When the reaction Si-N + HCl → Si-Cl + H-N of one molecule with one Si-N bond in amorphous Si3N4 (at one 1.65 Å bond picked for a low transition state, with the attacked Si bonded to 4 N, and the leaving N to 3 Si at angles of 118° and 132° to the bond, in the product) is calculated with r2SCAN+rVV10 (remark: a learned potential made the glass; the molecule falls apart with no barrier; the attacked bond doesn't fully break), the Bader charge of the attacked Si is 3.07 e, the Bader charge of the leaving N is -2.03 e, the Bader charge of the molecule's Cl is -0.76 e and the Bader charge of the transferred H is 0.42 e.
When a pair made of P incorporated on the Si sublattice and B incorporated on the Si sublattice in alpha-quartz silica (in its lowest form at each charge) is calculated with DFT (r2SCAN) (remark: the supercell may bias an open shell's anisotropy; not checked against measurements), the slope of the formation energy with tensile biaxial strain in the (001) plane (charge +1, Fermi level at the valence band top) is 99 meV/%, the slope of the formation energy with tensile strain under uniaxial stress along [100] (charge +1, Fermi level at the valence band top, minimum over orientations) is 27 meV/% and the slope of the formation energy with tensile strain under uniaxial stress along [100] (charge +1, Fermi level at the valence band top, maximum over orientations) is 57 meV/%.
When the reaction Si-C + NH3 → Si-NH2 + H-C of one molecule with one Si-C bond in amorphous SiBCN with 8% H (modelled as Si28B24N54C8H10) (at one 1.82 Å bond picked as typical, with the attacked Si bonded to 3 N and 1 C, and the leaving C to 2 B and 2 Si at angles of 104°, 111° and 119° to the bond) is calculated with r2SCAN on r2SCAN+rVV10 geometries (remark: barely checked against measurements; the glass is a bond-switching model; other bonds change too; this glass's gap and easiest reactions may be those of defects; probably about 0.2 eV too low, to judge by coupled cluster on molecules), the transition-state energy (relative to the free gas and the empty glass) is 9.27 eV and the activation barrier (from the molecule's lowest state beside the bond) is 0.65 eV.
When bis(ethylcyclopentadienyl)ruthenium adsorbed on a full inhibitor layer of acetylacetone (enol) (bound by Hacac + OH* → C5H7O2* + H2O; 2.0 per nm²), less one molecule per cell, on amorphous TiO2 with 4.1 OH per nm² (1.46 nm² cell, gas at 10 Pa) is calculated with transition-state theory on r2SCAN+rVV10 (remark: not checked against measurements; one patch of a glass that a learned potential made; with estimated vibrations), the log10 of the equilibrium fractional coverage by the intact molecule, ignoring reactions (250 °C) is -5.8.
We ran r2SCAN+rVV10 on Ni(111) surface and found that its work function is 5.0 eV.
When C2H4 adsorbed on the clean m-ZrO2(-111) surface (coverage 0.75 per nm², intact) is calculated with rev-vdW-DF2//r2SCAN+rVV10, the adsorption energy (negative if bound) is -0.51 eV.
When Hf0.5Zr0.5O2 in the orthorhombic Pbcn structure with 6.25% Al and 6.25% Ta substitution on the cation sublattice (stress-free, one quasi-random Hf14Zr14Al2Ta2O64 cell) is calculated with DFT (r2SCAN) (remark: not checked against measurements), the shortest edge of the pseudocubic cell is 4.905 Å, the middle edge of the pseudocubic cell is 5.184 Å and the longest edge of the pseudocubic cell is 5.685 Å.
We ran ωB97X-D3(BJ) on gaseous WOS⁺ (doublet, cation of: oxosulfidotungsten) and found that its Hirshfeld charge on the W atom is 1.06 e, its Hirshfeld charge on the O atom is -0.17 e, its Hirshfeld charge on the S atom is 0.11 e, its Hirshfeld spin population on the W atom is 1.12, its Hirshfeld spin population on the O atom is -0.02 and its Hirshfeld spin population on the S atom is -0.09.
We ran r2SCAN on HSE06 geometries on Al on Si's site in Si2N2O in Cmc21 (charge +1, spin 1, about C1 symmetry, nucleus: Al with 1 O at 1.67 Å and 3 N at 1.79 to 1.90 Å, part of the defect, 1.88 Å from the atom with the most spin) (remark: the sign means little, as η is near 1) and found that its quadrupole coupling eQVzz/h of ²⁷Al is -10.4 MHz.
We ran LAK + defect scattering theory on Al incorporated on the Zr sublattice in zirconium disilicide in Cmcm, #63 (remark: not checked against measurements) and found that its residual resistivity in the dilute limit (averaged over directions) is 42.0 μΩ cm per at.%.
We ran r2SCAN+rVV10 on the reaction SiH3(NiPr2) → SiH3* + NiPr2* (dissociative adsorption) on Rh(111) surface, no adsorbates or surface termination groups (0.99 nm² cell) (remark: crowded by its periodic images; other bonds change too; r2SCAN+rVV10's magnetism here may be an artefact) and found that its zero-point correction to the reaction energy (from the separated reactants to the product) is -0.22 eV.
We ran rev-vdW-DF2//r2SCAN+rVV10 on HCl-covered Si(111):H (one H atop each top-layer Si atom, 0.9 adsorbed HCl per nm²) (1.15 nm² cell) (remark: a rebuilt layer, which a real surface needn't reach; r2SCAN+rVV10 missed its lab check on level shifts) and found that its shift of the vacuum level from the unmodified surface (against the potential deep in the slab) is 0.31 eV.
We ran B2GP-PLYP-D3(BJ)//ωB97X-D3(BJ) on the gas-phase ion-pair formation e⁻ + SnMe(CF3) → Sn(CF3)⁺ + CH3⁻ + e⁻ (remark: not checked against measurements) and found that its thermochemical threshold energy at 0 K is 10.11 eV.
We ran B3LYP-D4/C-PCM on the first intermediate in the aqueous cleavage of the Si-Si bond of Si(SiH3)2(OH)-SiH3 (a cluster model of silicon) by H2F3⁻ (3 further explicit waters, etchant at 1 mol/L, associative path; at this point: adduct) and found that its Si-Si distance (bond to the leaving group) is 2.351 Å, its Si-F distance (new bond) is 1.840 Å and its angle between the new bond and the bond to the leaving group is 86 degrees.
We ran PBE0-D3(BJ)//ωB97X-D3(BJ) on the gas-phase dissociation SiCl3(Me-amd) → SiCl3 + Me-amd (Me-amd: N,N'-dimethylacetamidinato) (remark: not checked against measurements) and found that its bond dissociation energy at 0 K is 4.19 eV.
We ran scalar-relativistic r2SCAN on an isolated pair of neutral Sr and Os atoms (lowest electronic state found) and found that its energy of the next electron configuration found above the lowest (0.35 Å apart) is 0.03 eV, its energy of the next electron configuration found above the lowest (0.4 Å apart) is 0.12 eV, its energy of the next electron configuration found above the lowest (1.6 Å apart) is 0.99 eV, its energy of the next electron configuration found above the lowest (1.8 Å apart) is 0.28 eV, its energy of the next electron configuration found above the lowest (2 Å apart) is 0.91 eV and its energy of the next electron configuration found above the lowest (2.2 Å apart) is 0.19 eV.
We ran PBE0-D3(BJ)/SMD//B3LYP-D4 on the aqueous cleavage of the Si-O bond of SiF2-O in the ring SiF2O(SiH2O)4 (a cluster model of SiO2) by acid hydrolysis with H3O⁺ (3 further explicit waters, etchant at 1 mol/L, an alternative to the lowest path found, associative path) (remark: this method missed its lab check; probably too high, as the hydronium must stay beside the bond) and found that its Gibbs energy barrier at 25 °C (largest rise from the reactants or any minimum reached first) is 76.6 kJ/mol.
When perovskite SrTiO3 with 1 Al and 1 Ta both substituting for Ti per 8 formula units (lowest arrangement found, stress-free, space group Pm) is calculated with r2SCAN+rVV10 (remark: not checked against measurements), the mean bond length of Sr is 2.726 Å, the shortest bond of Sr is 2.622 Å, the effective coordination number of Sr is 11.3, the largest displacement of Sr from its ideal site is 0.09 Å, the mean bond length of Ti is 1.950 Å and the shortest bond of Ti is 1.882 Å.
We ran DFT (r2SCAN) on niobium tin carbide MAX phase (r2SCAN structure) and found that its ballistic conductance per area (across the (0001) plane) is 0.462 ×10¹⁵ S/m², its ballistic conductance per area (across the (10-10) plane) is 0.721 ×10¹⁵ S/m², its ballistic conductance per area (across the (11-20) plane) is 0.708 ×10¹⁵ S/m² and its ballistic conductance per area (across the (10-11) plane) is 0.714 ×10¹⁵ S/m².
We ran HSE06-D3(BJ)//r2SCAN+rVV10 on the reaction H(g) + F* → HF(g) (abstraction by a radical) at a surface C atom on otherwise H-covered 4H-SiC(000-1) (a neighbouring C bears H, 0.98 nm² cell) (remark: its k-points omit Γ, so the gap may be too wide) and found that its lowest unoccupied level of the slab (after the step, with any gaseous product gone, relative to vacuum) is -2.69 eV.
When a Zn atom (bonded to 4 O; 3.01 Å from the defect) at interstitial H (charge -1; as H on metal; nearest metals Zn at 1.6 Å, In at 1.8 Å, Ga at 2.5 Å, Zn at 3.0 Å and In at 3.2 Å) in amorphous InGaZnO4 (cooled at 270 K/ps) is calculated with DFT (r2SCAN) (remark: not checked against measurements; a learned potential made the glass; usually not the lowest form at this charge; without the cell's charged background, about 0.2 eV higher per unit of positive charge; with the core hole its sign may differ), the initial-state Zn 1s binding-energy shift (relative to its element's mean in the defect-free film) is -0.21 eV and the initial-state Zn 1s binding-energy shift (relative to the same atom without the defect) is -0.09 eV.
When Br incorporated on the O sublattice in hexagonal lanthanum oxide (on the 1a site with 6 La + 6 O neighbours at a mean 2.94 Å) is calculated with DD-RSH-CAM, the distance from the Br atom to its nearest neighbour, La (charge +1) is 2.95 Å, the displacement of the Br atom from the lattice site (charge +1) is 0.00 Å, the distance from the Br atom to its nearest neighbour, La (charge 0) is 2.95 Å and the displacement of the Br atom from the lattice site (charge 0) is 0.00 Å.
We ran r2SCAN+rVV10//rev-vdW-DF2 on SiCl(a) + H(a) → HCl(a) + Si(a) on Co(0001) (remark: not checked against measurements) and found that its reaction energy (each species adsorbed separately) is 1.91 eV.
When O vacancy in amorphous SiO2 stack with TaN(001) electrodes and 4.0 extra O per nm² (2.0 Å from the electrode's outer plane at interface 2, at a site bonded to 1 Si + 1 Ta, 8.0×10¹³ per cm²) is calculated with hybrid DFT (HSE06) (remark: one site in one model; in the electrode's N vacancy, the O ends in a void beside the site; not checked against measurements), the scavenging energy to move this site's O into the electrode (negative if favourable) (between the electrode's inner atoms) is 4.76 eV and the scavenging energy to move this site's O into the electrode (negative if favourable) (in a vacancy of N that the electrode already has) is 4.43 eV.